compound & symmetry & theory & formation energy [eV/atom] \\
\hline
Co2PAs & P-6m2 & DFT (LDA) & -0.44 \\
PbHgSSe & Pmm2 & DFT-PBE & -0.26 \\